DFT results

1. Ag2Pd9Fe (P4/mmm), Au dopant on an Ag site (Au_Ag), 1 in 4: PBEsol substitution energy -0.2 eV
2. Zn5Cd3S5Se3 (Pm), P dopant on a Se site (P_Se) (next to 3 Cd and 1 Zn), 1 in 6: r2SCAN substitution energy 2.0 eV
3. CrNbN (P4/nmm), In dopant on a Cr site (In_Cr), 1 in 8: PET-OMat-S (machine-learned potential) substitution energy 2.1 eV
4. Ni4Co2La3 (C2/m), Ba dopant on a La site (Ba_La) (site 2 of 2), 1 in 9: r2SCAN substitution energy 1.4 eV
5. MgB4 (Pnma), Pd dopant on a Mg site (Pd_Mg), 1 in 8: r2SCAN (remark: doubtful) substitution energy 2.1 eV
6. In2Si2O7 (C2/m), Zn dopant on an In site (Zn_In), 1 in 6: r2SCAN substitution energy 3.2 eV
7. CuSO4, Cl dopant on an O site (Cl_O) (1-fold site) in a sheet, 1 in 16: SOGGA (remark: not the ground state; doubtful: it includes the strain energy of another functional's geometry) substitution energy 0.9 eV
8. Ta4WTiC6 (P3m1), Hf substituting for Ta (site 2 of 4), 1 in 16: PET-OMAD-S (machine-learned potential) substitution energy -0.8 eV
9. Co3LuB2 (P6/mmm), Sc dopant on a Lu site (Sc_Lu), 1 in 6: HSE06 substitution energy -0.3 eV
10. WYN3 (Pm), P dopant on a N site (P_N) (site 2 of 3), 1 in 21: r2SCAN substitution energy 2.0 eV
11. Yb2CdS4 (I41/amd), Bi substituting for Cd, 1 in 4: PBEsol substitution energy 0.1 eV
12. SnGeSe4 (P1), Te dopant on a Se site (Te_Se) (site 3 of 4), 1 in 24: LDA substitution energy 0.4 eV
13. LaSe2 (C2/m), S dopant on a Se site (S_Se) (next to 4 La and 1 Se), 1 in 16: HSE06 (remark: doubtful: it includes the strain energy of another functional's geometry) substitution energy -0.2 eV
14. clinoenstatite-type MgGeO3, Pt dopant on a Mg site (Pt_Mg) (site 1 of 2), 1 in 8: PBEsol substitution energy 7.5 eV
15. MgCuO2 (Cmme), Au substituting for Cu, 1 in 8: BEEF-vdW (remark: doubtful: it includes the strain energy of another functional's geometry) substitution energy 2.2 eV
16. Hf2TaNbGe2 (Immm), Zr substituting for Hf, 1 in 10: r2SCAN substitution energy -0.3 eV
17. In3Te4 (R-3m), Cd dopant on an In site (Cd_In) (site 1 of 2), 1 in 12: TM (remark: doubtful: it includes the strain energy of another functional's geometry) substitution energy 0.1 eV
18. WTa4C2N3 (P3m1), vanadium dopant on a Ta site (site 2 of 4), 1 in 16: PET-OMat-S (machine-learned potential) substitution energy 0.3 eV
19. SnSi4C2Ge3 (Cm), Bi substituting for Si (next to 2 C), 1 in 12: optB88-vdW (remark: doubtful: it includes the strain energy of another functional's geometry) substitution energy 0.9 eV
20. AlN (P42/mnm), In dopant on an Al site (In_Al), 1 in 32: PET-MAD-S 1.6 (machine-learned potential) substitution energy 3.5 eV
21. Al5W (C2/c), Hf dopant on a W site (Hf_W), 1 in 6: r2SCAN substitution energy -0.3 eV
22. PdNiIn4 (Fmmm), Mg substituting for In, 1 in 16: r2SCAN+SOC (remark: doubtful: it includes the strain energy of another functional's geometry) substitution energy -0.3 eV
23. Mo2C (P-31m), Pb dopant on a Mo site (Pb_Mo), 1 in 18: optB86b-vdW (remark: doubtful: it includes the strain energy of another functional's geometry) substitution energy 4.2 eV
24. ZnSe (P42/mnm), P dopant on a Se site (P_Se), 1 in 16: r2SCAN substitution energy 2.2 eV